First-principles data

PBEsol gives ordered Sn0.25Ge0.125Si0.625 in No. 38 a theoretical band gap of 0.17 eV.